{"compound": "SiN:H (Si-rich, amorphous, H content 13 at.%, model Si52N56H16)", "system": "reaction Si-Si + H2 → Si-H + H-Si of one molecule with one Si-Si bond, at one 2.37 Å bond picked as typical, with the attacked Si bonded to 2 N and 2 Si, and the leaving Si to 1 H, 2 N and 1 Si at angles of 100°, 114° and 119° to the bond", "method": "rev-vdW-DF2 on r2SCAN+rVV10 geometries", "remark": "not checked against measurements; the glass is a bond-switching model", "energy of the pre-reaction complex relative to the gas-phase molecule and the bare glass [eV]": -0.12}
{"compound": "amorphous MgSiO3", "system": "reaction Si-O + H2 → Si-H + H-O of one molecule with one Si-O bond, at one 1.65 Å bond picked for a low transition state, with the attacked Si bonded to 4 O, and the leaving O to 1 Si and 2 Mg at angles of 93° and 113° to the bond", "method": "PBE0-D3(BJ) on r2SCAN+rVV10 geometries", "remark": "not checked against measurements; a learned potential made the glass; the search is unsure in glasses with a metal", "energy of the pre-reaction complex relative to the gas-phase molecule and the bare glass [eV]": 0.07}
{"compound": "amorphous SiO2 with one OH group to six Si (modelled as Si36O75H6)", "system": "reaction Si-O + H2S → Si-SH + H-O of one molecule with one Si-O bond, at one 1.61 Å bond picked for a low product, with the attacked Si bonded to 4 O, and the leaving O to 2 Si at an angle of 141° to the bond", "method": "r2SCAN+rVV10", "remark": "not checked against measurements; the glass is a bond-switching model", "energy of the pre-reaction complex relative to the gas-phase molecule and the bare glass [eV]": -0.31}
{"compound": "amorphous Al2SiO5", "system": "reaction Si-O + HCl → Si-Cl + H-O of one molecule with one Si-O bond, at one 1.57 Å bond picked for a low transition state, with the attacked Si bonded to 4 O, and the leaving O to 1 Si and 1 Al at an angle of 134° to the bond", "method": "rev-vdW-DF2 on r2SCAN+rVV10 geometries", "remark": "not checked against measurements; a learned potential made the glass; other bonds change too; the search is unsure in glasses with a metal; includes a lasting rearrangement of the glass", "energy of the pre-reaction complex relative to the gas-phase molecule and the bare glass [eV]": 0.48}
{"compound": "non-crystalline SiO2 of normal mass density from a bond-switching simulation", "system": "reaction Si-O + HBr → Si-Br + H-O of one molecule with one Si-O bond, scission of a representative 1.6 Å bond, with 4 O around the attacked silicon and 2 Si subtending 147° at the leaving oxygen", "method": "r2SCAN on r2SCAN+rVV10 geometries", "remark": "not checked against measurements; the glass is a bond-switching model", "energy of the pre-reaction complex relative to the gas-phase molecule and the bare glass [eV]": 0.36}
{"compound": "amorphous SiOCN with 11% H (modelled as Si40O40N18C10H14)", "system": "reaction Si-N + H2S → Si-SH + H-N of one molecule with one Si-N bond, at one 1.75 Å bond picked for a low product, with the attacked Si bonded to 2 O and 2 N, and the leaving N to 3 Si at angles of 125° and 126° to the bond", "method": "r2SCAN on r2SCAN+rVV10 geometries", "remark": "not checked against measurements; the glass is a bond-switching model", "energy of the pre-reaction complex relative to the gas-phase molecule and the bare glass [eV]": -0.25}
{"compound": "HfSiO4 (amorphous)", "system": "reaction Hf-O + H2S → Hf-SH + H-O of one molecule with one Hf-O bond, one bond chosen as representative, 2.06 Å long, coordination 6 O at the attacked Hf and 3 Hf at the leaving O, angles to the bond at that O 111° and 115°", "method": "rev-vdW-DF2 on r2SCAN+rVV10 geometries", "remark": "not checked against measurements; a learned potential made the glass; other bonds change too; the search is unsure in glasses with a metal", "energy of the pre-reaction complex relative to the gas-phase molecule and the bare glass [eV]": 0.94}
{"compound": "Si30B8O72 glass (a borosilicate with cation ratio B:Si = 4:15)", "system": "reaction Si-O + NH3 → Si-NH2 + H-O of one molecule with one Si-O bond, at one 1.63 Å bond picked for a low transition state and for a low product, with the attacked Si bonded to 4 O, and the leaving O to 1 B and 1 Si at an angle of 137° to the bond", "method": "r2SCAN on r2SCAN+rVV10 geometries", "remark": "not checked against measurements; the glass is a bond-switching model", "energy of the pre-reaction complex relative to the gas-phase molecule and the bare glass [eV]": -0.04}